{"formula": "trigonal HfTi2VN4", "sg": "P3m1", "xc": "GGA-PBEsol", "remark": "without LO-TO splitting", "highest Γ-point phonon frequency [1/cm]": 695}
{"formula": "tetragonal Nb2Ni3RhAl6", "sg": "I4mm", "xc": "GGA-PBEsol", "remark": "without LO-TO splitting", "highest Γ-point phonon frequency [1/cm]": 362}
{"formula": "trigonal In2SnSTe2", "sg": "P3m1", "case": "in the In2GeSTe2 lattice", "xc": "HSE", "remark": "without LO-TO splitting", "highest Γ-point phonon frequency [1/cm]": 191}
{"formula": "rhombohedral Cd2Sn2ZnSe5", "sg": "R3m", "xc": "GGA-PBEsol", "remark": "without LO-TO splitting", "highest Γ-point phonon frequency [1/cm]": 207}
{"formula": "monoclinic ThSe2Cl2", "sg": "C2/m", "case": "(001)-plane biaxial strain: +1.5%", "xc": "r2SCAN+D3(BJ)", "remark": "without LO-TO splitting", "highest Γ-point phonon frequency [1/cm]": 293}
{"formula": "trigonal HfPt3S8", "sg": "P-3m1", "case": "(0001)-plane biaxial strain: -1.5%", "xc": "HSE06+D3(BJ)", "remark": "without LO-TO splitting", "highest Γ-point phonon frequency [1/cm]": 376}
{"formula": "SBr", "sg": "Aea2", "case": "at 6 GPa", "xc": "rVV10", "remark": "without LO-TO splitting", "highest Γ-point phonon frequency [1/cm]": 517}
{"formula": "cubic Zr3GaC", "sg": "Pm-3m", "xc": "GGA-PBEsol", "remark": "without LO-TO splitting", "highest Γ-point phonon frequency [1/cm]": 618}
{"formula": "monoclinic In3YSb2Te6", "sg": "Cm", "xc": "GGA-PBEsol", "remark": "without LO-TO splitting", "highest Γ-point phonon frequency [1/cm]": 160}
{"formula": "Ti2VPd", "sg": "P42/mmc", "xc": "HSE", "remark": "without LO-TO splitting", "highest Γ-point phonon frequency [1/cm]": 334}
{"formula": "monoclinic CdCuVO4", "sg": "Cm", "xc": "GGA-PBEsol", "remark": "doubtful; without LO-TO splitting", "highest Γ-point phonon frequency [1/cm]": 703}
{"formula": "cubic KAuTe", "sg": "F-43m", "xc": "DFT-LDA", "remark": "without LO-TO splitting", "highest Γ-point phonon frequency [1/cm]": 179}
{"formula": "orthorhombic ordered In0.2Al0.8Sb", "sg": "Imm2", "xc": "r²SCAN", "remark": "without LO-TO splitting", "highest Γ-point phonon frequency [1/cm]": 321}
{"formula": "tetragonal YGa3N4", "sg": "I-42m", "xc": "r²SCAN", "remark": "without LO-TO splitting", "highest Γ-point phonon frequency [1/cm]": 645}
{"formula": "orthorhombic ZnPt2In", "sg": "Pmm2", "xc": "GGA-PBEsol", "remark": "without LO-TO splitting", "highest Γ-point phonon frequency [1/cm]": 195}
{"formula": "In2GaAl3As6", "sg": "P31m", "xc": "GGA-PBEsol", "remark": "without LO-TO splitting", "highest Γ-point phonon frequency [1/cm]": 344}
{"formula": "orthorhombic Rb2K2SeS", "sg": "Pmn21", "case": "(010)-plane biaxial strain: -1%", "xc": "r²SCAN", "remark": "without LO-TO splitting", "highest Γ-point phonon frequency [1/cm]": 193}
{"formula": "trigonal TiAs2O6H2", "sg": "P-3", "case": "in the TiAs2O6F2 lattice", "xc": "SevenNet-0+D3(BJ) (machine-learned potential)", "remark": "without LO-TO splitting", "highest Γ-point phonon frequency [1/cm]": 2114}
{"formula": "cubic NbPt3", "sg": "Pm-3m", "case": "in the NbRh3 lattice", "xc": "r²SCAN", "remark": "without LO-TO splitting", "highest Γ-point phonon frequency [1/cm]": 214}
{"formula": "rhombohedral Pb3HgSe3Te", "sg": "R3m", "xc": "HSE", "remark": "without LO-TO splitting", "highest Γ-point phonon frequency [1/cm]": 143}
{"formula": "orthorhombic AgBiSe", "sg": "Pnma", "xc": "GGA-PBEsol", "remark": "without LO-TO splitting", "highest Γ-point phonon frequency [1/cm]": 189}
{"formula": "orthorhombic Sr2HfS4", "sg": "Pbam", "xc": "GGA-PBEsol", "remark": "without LO-TO splitting", "highest Γ-point phonon frequency [1/cm]": 330}
{"formula": "Ta2PtAl3", "sg": "R-3m", "xc": "EAM (force field)", "remark": "doubtful: it relaxed to a cell whose proportions differ from the given one's by over 8%; without LO-TO splitting", "highest Γ-point phonon frequency [1/cm]": 432}
{"formula": "hexagonal AgGeSb", "sg": "P63mc", "xc": "GGA-PBEsol", "remark": "without LO-TO splitting", "highest Γ-point phonon frequency [1/cm]": 150}
{"formula": "tetragonal ordered In0.5Al0.5Ge", "sg": "P4/mmm", "xc": "r²SCAN", "remark": "without LO-TO splitting", "highest Γ-point phonon frequency [1/cm]": 200}
{"formula": "hexagonal Zr2Cd", "sg": "P63/mmc", "case": "in the Zr2In lattice", "xc": "GGA-PBEsol", "remark": "without LO-TO splitting", "highest Γ-point phonon frequency [1/cm]": 175}
{"formula": "cubic IrRhCdPb", "sg": "F-43m", "xc": "r²SCAN", "remark": "without LO-TO splitting", "highest Γ-point phonon frequency [1/cm]": 158}
{"formula": "GaAl2P3", "sg": "C2221", "xc": "PET-OMAD-S (machine-learned potential)", "remark": "without LO-TO splitting", "highest Γ-point phonon frequency [1/cm]": 438}
{"formula": "tetragonal SrRhGe3", "sg": "I4mm", "case": "at 5 GPa", "xc": "HSE", "remark": "without LO-TO splitting", "highest Γ-point phonon frequency [1/cm]": 264}
{"formula": "rhombohedral CaAl2P2", "sg": "R-3m", "xc": "r²SCAN", "remark": "without LO-TO splitting", "highest Γ-point phonon frequency [1/cm]": 452}
{"formula": "tetragonal Ta5Ni2", "sg": "I4/mmm", "case": "in the Ta5Pd2 lattice", "xc": "r²SCAN", "remark": "without LO-TO splitting", "highest Γ-point phonon frequency [1/cm]": 188}
{"formula": "tetragonal CdPbS2", "sg": "P4/mmm", "xc": "vdW-DF-cx", "remark": "without LO-TO splitting", "highest Γ-point phonon frequency [1/cm]": 192}